DFT results

Crystal, Symmetry, Case, Functional, Remark, Result
a-HfO2 slab with 6.7 surface OH per nm², -, "reaction [C6H6N]* + MoCl5 → Cl* + [C6H6N]MoCl4 at a full inhibitor layer of aniline (bound by aniline + OH* → C6H6N* + H2O; 4.2 per nm²), supercell area 1.19 nm², p_gas = 10 Pa", transition-state theory on r2SCAN+rVV10, "not checked against measurements; from a constrained structure, not a true saddle; one patch of a glass that a learned potential made; with estimated vibrations", "log k_b (base 10, backward reaction, s⁻¹) at 400 °C -1.0; log10 of the reaction probability at 400 °C -6.7"
wurtzite GaN with Sc on 8.33% of the cation sites, -, "(0001) film at 0% biaxial strain, one quasi-random Ga44Sc4N48 cell, single domain", r2SCAN+rVV10, not checked against measurements, C11 339 GPa; C12 139 GPa; C13 109 GPa; C33 353 GPa; C44 90 GPa
gas-phase reaction NbF5 + SiH4 → NbHF4 + SiH3F, -, -, r2SCAN-D4//PBE0-D3(BJ), not checked against measurements, "enthalpy of activation, ΔH‡, at T = 298 K for a single step, with separated reactants as the zero of enthalpy 71.0 kJ/mol"
"hydroxylated rutile SnO2(110) with 4.7 terminal OH and 4.7 bridging OH per nm², with O2 adsorbed", -, "intact molecule, surface coverage 0.78 nm^-2", RPBE-D3//r2SCAN+rVV10, not checked against measurements; depends on the slab's thickness, "energy of adsorption, negative when adsorption is favorable -0.10 eV"
gaseous Al(vinyl)2, -, name: divinylaluminium, binary-encounter-Bethe (BEB) theory on Hartree-Fock orbitals with an ωB97M-V threshold, not checked against measurements, maximum total electron-impact ionization cross section 13.4 Å²; electron energy at the peak of the ionisation cross section 64 eV
AlNi, "Pm-3m, No. 221", nitrogen diffusing interstitially, r2SCAN, not checked against measurements, migration barrier for 3D diffusion without ZPE correction 0.49 eV; ZPE-corrected migration barrier for 3D diffusion 0.47 eV
Si2V, "P6222, No. 180", "hydrogen interstitial defect (H_i), H2 partial pressure of 1 bar, provided no compound precipitates", PBEsol on rescaled r2SCAN geometries, not checked against measurements, log10 of the hydrogen solubility (atoms per host atom) at 100 °C -13.8; log10 of the hydrogen solubility (atoms per host atom) at 400 °C -9.3; log10 of the hydrogen solubility (atoms per host atom) at 800 °C -7.2
formation of the CoCl(C2H4)⁺/Cl⁻ ion pair in electron collisions with free CoCl2(C2H4) molecules, -, -, r2SCAN-D4//ωB97X-D3(BJ), not checked against measurements, thermochemical threshold at 0 K 7.72 eV